Computed values

trigonal Hf₄C₃F₂ (P-3m1) by r2SCAN => net magnetization 0.00 μB per atom
Th3P4-type Th₃Sb₄, temperature: 600, bands: hse06, carriers: electrons, doping: 19 by perturbation theory (r2SCAN) => high-frequency dielectric constant used as input to AMSET 26.1
CaCu2SnGeTe4 (P1) by r2SCAN+rVV10 => atomic volume 27.7 Å^3/atom
PdScO2 (R-3m) by PBEsol => ΔH_f -2.26 eV atom⁻¹
rhombohedral Mo₇La₇O₃₀ (R-3) by r2SCAN+U => ρ 6.09 g cm⁻³, energy relative to the most stable decomposition products 1 meV/atom
hexagonal Al₃Mg₄ScB₁₆ (P6/mmm) by r2SCAN => ρ 3.01 g cm⁻³, energy relative to the most stable decomposition products 11 meV/atom, cohesive energy E_c 5.29 eV atom⁻¹, D(E_F) 0.13 per eV per atom
trigonal Nb₂NaRbSe₄ (P-3m1) by r2SCAN+rVV10 => ρ 5.78 g cm⁻³, cohesive energy E_c 4.47 eV atom⁻¹
hexagonal Ni₂Ge (dinickel germanide) (P-62m) by r2SCAN => calculated band gap 0.00 eV
Zr2CoAs2 (P63/mmc) by PBEsol (remark: the magnetic order is undecided) => net magnetization 0.11 μB per atom
ErSiS (P3m1) by r2SCAN => width of the hyperbolic energy window 0.00 eV, CIELAB chroma 26, L* value 59, a* (redness/greenness) 25, yellowness (b*) 7, minimum principal-axis plasma energy ħω_p,min 1.82 eV
tetragonal Bi₂Na₃K₃ (P4/nmm) by r2SCAN+rVV10, at 300 K with vibrations => mean atomic volume at room temperature (r²SCAN, lattice vibrations included) 33.13 Å^3/atom
orthorhombic CuCo₃Cs₂As₄ (C222), (010) facet by r2SCAN => surface energy 0.33 J m⁻²
tetragonal PbTiO₃ (lead titanate) (P4₁22) by HSE06 => calculated minimum direct band gap 3.16 eV, calculated E_g (with SOC) 3.09 eV, ρ 8.11 g cm⁻³, energy relative to the most stable decomposition products 36 meV/atom; vs experiment: PbTiO3 (tetragonal perovskite, P4mm): density = 7.97 g/cm³
rhombohedral RhAuO₂ (R-3m) by Meep, on r2SCAN with the gap of HSE06 => wire-grid polarisation extinction ratio for 248 nm light 44.2 dB, WGP transmission T (λ = 248 nm) 40 %
rhombohedral W₃N₂ (R-3m) by vdW-DF-cx => ρ 17.16 g cm⁻³, energy relative to the most stable decomposition products 61 meV/atom, D(E_F) 0.50 per eV per atom
cubic RuCoFe₂ (Fm-3m) by r2SCAN => bulk modulus B_0 219 GPa